Calculated properties

Q: What does LAK on r²SCAN geometries give for a Zn atom (bonded to 4 O; to 5 O without the defect; 2.37 Å from the defect) at an O vacancy with one H 3.8 Å away (charge -1; as H on metal; the missing O was bonded to 1 In, 1 Ga and 2 Zn; the metals nearest to the vacant site are Zn at 1.6 Å, In at 1.6 Å, Zn at 2.1 Å, Zn at 2.4 Å and Ga at 2.9 Å) in amorphous phase of In-Ga-Zn-O with 1:1:4 cation stoichiometry (remark: such values missed their lab check; a learned potential made the glass; it may ionize in a larger cell; metals trap two of the electrons, and in HSE06 such forms are almost never as stable as charge +1)?
A: The ⁶⁷Zn NMR quadrupolar coupling parameter C_Q is 20.7 MHz.

Q: What does DFT (r2SCAN) give for a Zn atom (with a share of the trapped electrons; neighbours O at 1.96 and 2.08 Å; nearest metal Zn at 2.31 Å; 3.88 Å from the defect) at interstitial H (charge -1; as a hydroxyl; nearest metals Ga at 2.5 Å, Zn at 2.5 Å, Zn at 2.5 Å, Zn at 2.6 Å and Ga at 2.7 Å) in amorphous Ga-Zn oxide (Ga:Zn = 2:1) (remark: such values missed their lab check; a learned potential made the glass; metals trap two of the electrons; includes a lasting rearrangement of the glass; the sign means little, as η is near 1)?
A: The ⁶⁷Zn NMR quadrupolar coupling parameter C_Q is 34.5 MHz and the electric field gradient asymmetry parameter is 0.86.

Q: What does DFT (r2SCAN) give for a Zn atom (bonded to 5 O; 3.38 Å from the defect) at interstitial H (charge -1; as H on metal; nearest metals Zn at 1.6 Å, Zn at 1.9 Å, Zn at 2.1 Å, Zn at 3.0 Å and Zn at 3.1 Å) in amorphous In-Zn oxide (In:Zn = 1:5) (remark: such values missed their lab check; a learned potential made the glass; usually not the lowest form at this charge)?
A: The ⁶⁷Zn NMR quadrupolar coupling parameter C_Q is 8.8 MHz and the electric field gradient asymmetry parameter is 0.64.

Task: estimate the DFT (r2SCAN) result for a Zn atom (neighbours O at 1.99, 2.01 and 2.06 Å; H at 1.56 Å; nearest metal Zn at 2.88 Å; 1.56 Å from the defect) at interstitial H (charge -1; as H on metal; nearest metals Zn at 1.6 Å, Zn at 2.4 Å, Zn at 2.4 Å, Zn at 2.7 Å and Zn at 3.2 Å) in amorphous In-Zn oxide (In:Zn = 1:3) (remark: such values missed their lab check; a learned potential made the glass; usually not the lowest form at this charge; includes a lasting rearrangement of the glass).
Answer: ⁶⁷Zn NMR quadrupolar coupling parameter C_Q -26.4 MHz and electric field gradient asymmetry parameter 0.72

Task: estimate the HSE06 on r²SCAN geometries result for a Zn atom (bonded to 4 O; 2.64 Å from the defect) at interstitial H (charge -1; as a hydroxyl; nearest metals Zn at 2.4 Å, Ga at 2.4 Å, Zn at 2.5 Å, Zn at 2.6 Å and Ga at 2.6 Å) in amorphous In-Ga-Zn oxide (In:Ga:Zn = 1:3:6) (remark: such values missed their lab check; a learned potential made the glass; metals trap two of the electrons, and in HSE06 such forms are almost never as stable as charge +1; includes a lasting rearrangement of the glass; the sign means little, as η is near 1).
Answer: ⁶⁷Zn NMR quadrupolar coupling parameter C_Q -24.0 MHz

Task: estimate the HSE06 on r²SCAN geometries result for a Zn atom (bonded to 4 O at 1.87 to 2.03 Å) in amorphous Ga-Zn-O with Ga:Zn = 1:1 (defect-free, quenched sample 6) (remark: such values missed their lab check; a learned potential made the glass).
Answer: ⁶⁷Zn NMR quadrupolar coupling parameter C_Q -24.1 MHz

Task: estimate the HSE06 on r²SCAN geometries result for a Zn atom (bonded to 4 O; 3.98 Å from the defect) at interstitial H (charge +1; as a hydroxyl; nearest metals Zn at 2.4 Å, Zn at 2.5 Å, Zn at 2.6 Å, Zn at 3.2 Å and Zn at 3.2 Å) in amorphous Ga-Zn-O with Ga:Zn = 1:2 (remark: such values missed their lab check; a learned potential made the glass).
Answer: ⁶⁷Zn NMR quadrupolar coupling parameter C_Q 18.6 MHz

Q: What does DFT (r2SCAN) give for a Zn atom (bonded to 5 O; 3.90 Å from the defect) at an O vacancy (charge 0; the missing O was bonded to 2 Ga and 1 Zn; nearest metals Ga at 1.5 Å, Ga at 1.5 Å, Zn at 2.1 Å, Zn at 3.0 Å and Zn at 3.4 Å) in amorphous Ga-Zn-O with Ga:Zn = 1:5 (remark: such values missed their lab check; a learned potential made the glass; the sign means little, as η is near 1)?
A: The ⁶⁷Zn NMR quadrupolar coupling parameter C_Q is -18.0 MHz and the electric field gradient asymmetry parameter is 0.91.

Task: estimate the DFT (r2SCAN) result for a Zn atom (bonded to 5 O; 2.26 Å from the defect) at an O vacancy with one H 3.7 Å away (charge -1; as H on metal; the missing O was bonded to 1 In, 1 Ga and 2 Zn; the metals nearest to the vacant site are Ga at 1.2 Å, Ga at 1.7 Å, Ga at 2.8 Å, Zn at 3.0 Å and In at 3.3 Å) in a-InGaZnO4 cooled at a rate of 3 × 10¹² K/s (remark: such values missed their lab check; a learned potential made the glass; it may ionize in a larger cell; metals trap two of the electrons, and in HSE06 such forms are almost never as stable as charge +1; the sign means little, as η is near 1).
Answer: ⁶⁷Zn NMR quadrupolar coupling parameter C_Q -18.3 MHz and electric field gradient asymmetry parameter 0.99

Task: estimate the LAK on r²SCAN geometries result for a Zn atom (bonded to 3 O; to 4 O without the defect; 2.31 Å from the defect) at an O vacancy with one H 2.9 Å away (charge -1; as H on metal; the missing O was bonded to 1 In, 1 Ga and 2 Zn; the metals nearest to the vacant site are Ga at 1.7 Å, In at 1.9 Å, Zn at 2.2 Å, Zn at 2.3 Å and In at 3.6 Å) in amorphous phase of In-Ga-Zn-O with 3:2:1 cation stoichiometry (remark: such values missed their lab check; a learned potential made the glass; it may ionize in a larger cell; metals trap two of the electrons, and in HSE06 such forms are almost never as stable as charge +1).
Answer: ⁶⁷Zn NMR quadrupolar coupling parameter C_Q 42.6 MHz

Task: estimate the LAK on r²SCAN geometries result for a Zn atom (bonded to 4 O; 2.54 Å from the defect) at an O vacancy with one H 2.0 Å away (charge -1; as H on metal; the missing O was bonded to 1 In and 3 Zn; the metals nearest to the vacant site are In at 1.6 Å, Zn at 1.9 Å, Zn at 2.1 Å, Zn at 2.6 Å and Zn at 3.3 Å) in amorphous In-Zn-O with In:Zn = 1:1 (remark: such values missed their lab check; a learned potential made the glass; it may ionize in a larger cell; metals trap two of the electrons, and in HSE06 such forms are almost never as stable as charge +1).
Answer: ⁶⁷Zn NMR quadrupolar coupling parameter C_Q 22.7 MHz

Task: estimate the HSE06 on r²SCAN geometries result for a Zn atom (bonded to 6 O; 3.52 Å from the defect) at an O vacancy holding one H (charge +1; as H on metal; the missing O was bonded to 2 In and 2 Zn; nearest metals Zn at 1.7 Å, Zn at 1.8 Å, In at 2.5 Å, In at 2.7 Å and Zn at 3.6 Å) in amorphous In-Ga-Zn oxide (In:Ga:Zn = 3:1:1) (remark: such values missed their lab check; a learned potential made the glass).
Answer: ⁶⁷Zn NMR quadrupolar coupling parameter C_Q 15.6 MHz

Q: What does LAK on r²SCAN geometries give for a Zn atom (bonded to 3 O and 1 H; to 4 O without the defect; 1.78 Å from the defect) at an O vacancy holding one H (charge +1; as H on metal; the missing O was bonded to 1 In, 1 Ga and 1 Zn; nearest metals Zn at 2.0 Å, Ga at 2.0 Å, In at 2.9 Å, Ga at 3.1 Å and Ga at 3.2 Å) in amorphous In-Ga-Zn oxide (In:Ga:Zn = 1:2:1) (remark: such values missed their lab check; a learned potential made the glass)?
A: The ⁶⁷Zn NMR quadrupolar coupling parameter C_Q is 16.7 MHz.

Task: estimate the DFT (r2SCAN) result for a Zn atom (bonded to 4 O; 3.91 Å from the defect) at an O vacancy (charge 0; the missing O was bonded to 1 In and 2 Zn; nearest metals Zn at 1.9 Å, Zn at 2.0 Å, Ga at 2.7 Å, In at 2.7 Å and Zn at 3.5 Å) in amorphous phase of In-Ga-Zn-O with 1:1:2 cation stoichiometry (remark: such values missed their lab check; a learned potential made the glass).
Answer: ⁶⁷Zn NMR quadrupolar coupling parameter C_Q 32.6 MHz and electric field gradient asymmetry parameter 0.42

Q: What does HSE06 on r²SCAN geometries give for a Zn atom (bonded to 5 O at 1.95 to 2.42 Å) in amorphous phase of In-Ga-Zn-O with 1:4:1 cation stoichiometry (defect-free, quenched sample 6) (remark: such values missed their lab check; a learned potential made the glass)?
A: The ⁶⁷Zn NMR quadrupolar coupling parameter C_Q is 20.7 MHz.

Task: estimate the LAK on r²SCAN geometries result for a Zn atom (bonded to 4 O; 3.45 Å from the defect) at an O vacancy holding one H (charge -1; as H on metal; the missing O was bonded to 3 In; nearest metals In at 2.1 Å, In at 2.6 Å, In at 2.6 Å, Ga at 2.6 Å and Ga at 3.1 Å) in amorphous phase of In-Ga-Zn-O with 2:1:3 cation stoichiometry (remark: such values missed their lab check; a learned potential made the glass; the structure isn't a minimum in HSE06; it may ionize in a larger cell; metals trap two of the electrons, and in HSE06 such forms are almost never as stable as charge +1).
Answer: ⁶⁷Zn NMR quadrupolar coupling parameter C_Q 25.4 MHz

Task: estimate the HSE06 on r²SCAN geometries result for a Zn atom (bonded to 5 O; to 4 O without the defect; 2.56 Å from the defect) at an O vacancy holding one H (charge +1; as H on metal; the missing O was bonded to 2 In and 2 Zn; nearest metals Zn at 1.9 Å, In at 2.3 Å, Zn at 2.6 Å, In at 2.7 Å and Zn at 3.1 Å) in amorphous In-Zn-O with In:Zn = 1:2 (remark: such values missed their lab check; a learned potential made the glass).
Answer: ⁶⁷Zn NMR quadrupolar coupling parameter C_Q -25.5 MHz

Q: What does HSE06 on r²SCAN geometries give for a Zn atom (bonded to 4 O; 3.32 Å from the defect) (the higher in coupling of 2 such) at an O vacancy holding one H (charge -1; as H on metal; the missing O was bonded to 2 In and 1 Ga; nearest metals Ga at 1.6 Å, In at 1.7 Å, In at 2.4 Å, Zn at 3.3 Å and Zn at 3.7 Å) in amorphous phase of In-Ga-Zn-O with 5:1:6 cation stoichiometry (remark: such values missed their lab check; a learned potential made the glass; it may ionize in a larger cell; metals trap two of the electrons, and in HSE06 such forms are almost never as stable as charge +1)?
A: The ⁶⁷Zn NMR quadrupolar coupling parameter C_Q is 30.0 MHz.

Task: estimate the HSE06 on r²SCAN geometries result for a Zn atom (bonded to 4 O at 1.88 to 2.08 Å) in amorphous In-Zn-O with In:Zn = 2:1 (defect-free, quenched sample 4) (remark: such values missed their lab check; a learned potential made the glass).
Answer: ⁶⁷Zn NMR quadrupolar coupling parameter C_Q 22.9 MHz